crystal; symmetry; theory; remark; result
HgCd3S4; P-43m; r2SCAN with spin-orbit coupling; -; r2SCAN+SOC band gap 1.08 eV
Ni4ZrHf3; Pmm2; r2SCAN meta-GGA; -; ΔE_f -0.49 eV per atom
BiPbRh; Fmmm; r2SCAN meta-GGA; -; B_0 93 GPa
Cu3Mg2TaO6; C2/m; r2SCAN meta-GGA; -; ΔE_f -2.12 eV per atom
AgTa4Se2; I4/mmm; r2SCAN+rVV10; -; computed E_gap 0.00 eV
Ni2Ge; P21/m; r2SCAN meta-GGA; -; B_0 163 GPa
Nb6AlSc4MnO24; P-1; HSE06 hybrid DFT; -; computed E_gap 2.97 eV
Na2SnO6H6; R-3; HSE06 hybrid DFT; -; "computed direct band gap 5.57 eV; bandgap calculated with spin–orbit coupling (SOC) 5.40 eV"
In3TlAuCs; Cmcm; r2SCAN+rVV10; -; "mass per unit volume 8.39 g/cm3; energy relative to competing phases 99 meV atom⁻¹; E_coh 2.65 eV per atom; DOS at E_F 0.52 per eV per atom"
Bi25RhMg24Li2Na26(010) surface; P2; RPBE; relaxed again to a volume 8% larger than its try's; E_ads of CO (RPBE) -1.97 eV
GaHf2TaO8; Imm2; r2SCAN meta-GGA; -; "self-trapping energy E_ST of a hole 0.49 eV; position of the hole polaron level relative to the valence band edge 1.80 eV"
YHO; Pnma; r2SCAN+U ΔSCF, scaled to measurement; -; est. first 4f-to-5d transition energy of Ce(III) in absorption 2.49 eV